First-principles data

DFT (r2SCAN) run on EuRhIn2 (space group Cmcm) finished: electrons per atom (filled shells, Eu 5d) = 1.7, band centre from the Fermi level (filled shells, Eu 5d) = -2.88 eV, electrons per atom (filled shells, Eu 4f) = 6.8, band centre from the Fermi level (filled shells, Eu 4f) = -0.37 eV, electrons per atom (filled shells, Rh 4d) = 8.5, band centre from the Fermi level (filled shells, Rh 4d) = -2.11 eV
DFT (r2SCAN) run on TiNbNi (space group Ima2) finished: electrons per atom (filled shells, Ti 3d) = 2.8, band centre from the Fermi level (filled shells, Ti 3d) = -1.55 eV, electrons per atom (filled shells, Nb 4d) = 4.4, band centre from the Fermi level (filled shells, Nb 4d) = -1.95 eV, electrons per atom (filled shells, Ni 3d) = 8.7, band centre from the Fermi level (filled shells, Ni 3d) = -2.73 eV
DFT (r2SCAN) run on YbMoO4Cl (space group P-1) finished: electrons per atom (filled shells, Yb 5d) = 1.1, band centre from the valence band top (filled shells, Yb 5d) = -3.01 eV, electrons per atom (filled shells, Yb 4f) = 13.1, band centre from the valence band top (filled shells, Yb 4f) = -1.55 eV, electrons per atom (filled shells, Mo 4d) = 3.4, band centre from the valence band top (filled shells, Mo 4d) = -4.39 eV
r²SCAN+rVV10 run on HgIn2Se3 (space group C2/m) finished: electrons per atom (filled shells, Hg 5d) = 9.9, band centre from the valence band top (filled shells, Hg 5d) = -6.33 eV, electrons per atom (filled shells, In 5s) = 1.1, band centre from the valence band top (filled shells, In 5s) = -5.60 eV, electrons per atom (filled shells, In 5p) = 1.7, electrons per atom (filled shells, Se 4p) = 4.6
r²SCAN+rVV10 run on Sr3EuN2I2 (space group P3m1) finished: electrons per atom (filled shells, I 5p) = 5.6, band centre from the valence band top (filled shells, I 5p) = -5.05 eV
DFT (r2SCAN) run on Zr4SnSbN2 (space group P-6m2) finished: electrons per atom (filled shells, Sb 5s) = 1.5, band centre from the Fermi level (filled shells, Sb 5s) = -10.08 eV, electrons per atom (filled shells, Sb 5p) = 3.5, band centre from the Fermi level (filled shells, Sb 5p) = -3.49 eV, electrons per atom (filled shells, N 2p) = 4.0, band centre from the Fermi level (filled shells, N 2p) = -5.37 eV
r²SCAN+rVV10 run on C9H12CuN4O4 (space group P-1) finished: electrons per atom (filled shells, N 2p) = 3.6, band centre from the valence band top (filled shells, N 2p) = -4.79 eV, electrons per atom (filled shells, H 1s) = 0.6, band centre from the valence band top (filled shells, H 1s) = -5.92 eV
DFT (r2SCAN) run on Sr2Zn6Si3 (space group P-62m) finished: electrons per atom (filled shells, Zn 3d) = 10, band centre from the Fermi level (filled shells, Zn 3d) = -7.61 eV, electrons per atom (filled shells, Si 3p) = 4.1, band centre from the Fermi level (filled shells, Si 3p) = -2.80 eV
r²SCAN+rVV10 run on FrCuCl6 (space group P-1) finished: electrons per atom (filled shells, Cu 3d) = 9.2, band centre from the valence band top (filled shells, Cu 3d) = -3.06 eV, electrons per atom (filled shells, Cl 3p) = 5.3, band centre from the valence band top (filled shells, Cl 3p) = -2.02 eV
r²SCAN+U run on Na2Ni(SeO4)2·2H2O (space group P-1) finished: electrons per atom (filled shells, O 2p) = 5.0, band centre from the valence band top (filled shells, O 2p) = -2.62 eV
DFT (r2SCAN) run on KAgC2 (space group P4/mmm) finished: electrons per atom (filled shells, K 3p) = 6.0, band centre from the valence band top (filled shells, K 3p) = -12.35 eV, electrons per atom (filled shells, Ag 4d) = 9.7, band centre from the valence band top (filled shells, Ag 4d) = -2.77 eV, electrons per atom (filled shells, C 2p) = 3.3, band centre from the valence band top (filled shells, C 2p) = -2.13 eV
DFT (r2SCAN) run on Fe3AuO (space group Cmcm) finished: electrons per atom (filled shells, Fe 3d) = 6.5, band centre from the Fermi level (filled shells, Fe 3d) = -3.17 eV, electrons per atom (filled shells, Au 5d) = 9.6, band centre from the Fermi level (filled shells, Au 5d) = -5.37 eV, electrons per atom (filled shells, O 2p) = 5.1, band centre from the Fermi level (filled shells, O 2p) = -6.32 eV